monoclinic InAl3PAsSb2 (space group No. 8)
functional: HSE06
remark: doubtful: it includes the strain energy of another functional's geometry
ΔE_mix vs. I-42m In4PAsSb2 and I-42m Al4PAsSb2: 2.723 meV atom⁻¹